Calculated properties

Task: estimate the PBEsol result for Fr4Na3AgS4 [C2/m].
Answer: electron effective mass 0.29 m_0

Q: What does rVV10 give for HfSn2S3Se3 [R3]?
A: The electron effective mass is 0.50 m_0.

Q: What does PBEsol+D3 give for SeS3 [P1]?
A: The electron effective mass is 0.29 m_0.

Task: estimate the r2SCAN+rVV10 result for Na2SrCoO4 [I-4].
Answer: electron effective mass 1.94 m_0

Task: estimate the r²SCAN result for ordered IrSbSe0.25S0.75 [R3] (remark: doubtful).
Answer: electron effective mass 0.98 m_0

Q: What does r²SCAN give for CsRbMn2Br6 [P-6m2] (remark: not the ground state)?
A: The electron effective mass is 1.44 m_0.

Q: What does r²SCAN give for VH4O2ICl [Cm] (remark: not the ground state; doubtful)?
A: The electron effective mass is 1.32 m_0.

Q: What does r²SCAN give for CuAgZn4Al2Se8 [Cm]?
A: The electron effective mass is 0.14 m_0.

Q: What does rVV10 give for an atomically thin sheet of Al2Se5 [C2/m] (4 ML)?
A: The electron effective mass is 0.24 m_0.

Q: What does HSE06+D3 give for an atomically thin sheet of As2OS2 [P1] (1-layer)?
A: The electron effective mass is 0.92 m_0.

Q: What does HSE06 give for ordered Mg0.5Hg0.25Zn0.25Se [I-4]?
A: The electron effective mass is 0.16 m_0.

Q: What does LDA give for Pb3S2Br2 [C2/m]?
A: The electron effective mass is 0.30 m_0.

Q: What does MGGAC give for Pb2CdS3 [Immm] (remark: doubtful)?
A: The electron effective mass is 0.28 m_0.

Q: What does r2SCAN+D3(BJ)-ATM give for an atomically thin sheet of HfSn4S9Se [Cm] (1-layer)?
A: The electron effective mass is 0.83 m_0.

Task: estimate the r²SCAN result for ordered MgMo0.5W0.5N2 [C2/m].
Answer: electron effective mass 0.61 m_0

Q: What does vdW-DF2 give for Cd5SSe4 [I-4]?
A: The electron effective mass is 0.06 m_0.

Task: estimate the r²SCAN result for ordered MgZr0.5Ti0.5O3 [R3] (remark: doubtful).
Answer: electron effective mass 2.43 m_0

Task: estimate the r²SCAN result for Ba2InGaO5 [Ima2].
Answer: electron effective mass 0.29 m_0

Task: estimate the HSE06+D3(BJ) result for an atomically thin sheet of BiTe2 [C2/m] (1-layer).
Answer: electron effective mass 0.19 m_0

Q: What does HSE06 give for CdBeZnHgTe4 [I-4]?
A: The electron effective mass is 0.11 m_0.

Task: estimate the MS-B86bl result for Mn2NiO8 [P-3].
Answer: electron effective mass 1.68 m_0

Task: estimate the BLYP+D3(BJ) result for Mg3Hg2Se5 [I-4m2].
Answer: electron effective mass 0.12 m_0

Q: What does HLE16 give for Ga5P2Sb3 [Imm2]?
A: The electron effective mass is 0.04 m_0.

Q: What does r²SCAN give for In5ScN6 [Pmm2]?
A: The electron effective mass is 0.12 m_0.